Formula  Space group  Case  Method  Result
Ga3AlAs2Bi2  P3m1  -  PET-OMat-S (machine-learned potential)  Hill-averaged shear modulus GH 23.12 GPa; E_Hill 59.11 GPa; single-crystal elastic constant C11 76.50 GPa; single-crystal elastic constant C12 32.84 GPa; single-crystal elastic constant C13 24.31 GPa; single-crystal elastic constant C33 84.34 GPa
Pb4SSe2Te  R3m, #160  biaxially strained by -1.5% in the (11-20) plane  r2SCANh  calculated band gap 0.92 eV
SiGe  Fmmm  -1% biaxial strain in the (001) plane  r²SCAN  first-shell Si bond distance (max.) 2.419 Å; strain perpendicular to the (001) plane 0.709 %
Mg-Cu-Sn compound MgCu2Sn2  C2/m, #12  -  GGA-PBEsol  mass per unit volume 6.525 g cm⁻³; average nearest-neighbor distance 2.582 Å; lattice constant a 9.702 Å; lattice parameter b 4.180 Å; length of lattice vector c 4.941 Å; conventional unit-cell parameter β 99.10 deg
BaSrMg2Zn4Ge4  C2/m, #12  -  GGA-PBEsol  average volume per atom 20.8 A^3/atom
rhombohedral BN  -  uniaxially strained by -2% along [11-20]  GFN1-xTB (tight binding)  E(ε) − E(0) 9.198 meV atom⁻¹; longitudinal stress in uniaxial tension (+) or compression (−) -16.08 GPa
Ti-Ru-Pd compound Ti4RuPd  P4/mmm, #123  -  HSE  average volume per atom 15.4 A^3/atom
beryllium silver tin telluride (BeAg2SnTe4)  I-4, #82  -  GGA-PBEsol  hole effective mass (harmonic mean over directions) 0.249 m₀; Hill-averaged shear modulus GH 18.21 GPa; E_Hill 48.62 GPa; single-crystal elastic constant C11 65.78 GPa; single-crystal elastic constant C12 41.99 GPa; single-crystal elastic constant C13 41.23 GPa
Sr4PbTeSe4  I4/m, #87  -  DSH  calculated band gap 2.49 eV
Na2HgTe2  I4/mmm  -  HSE  calculated smallest direct gap 2.057 eV
Sr-Au-Al compound SrAuAl3  I4mm, #107  -  SOGGA  E_form -0.46 eV per atom
Ta-Cu-Pt-Pd compound TaCuPtPd  I-4m2, #119  -  HISS  DOS near EF (about ±0.2 eV) 0.726 states/eV per atom; average Fermi velocity 2.790 10⁵ m/s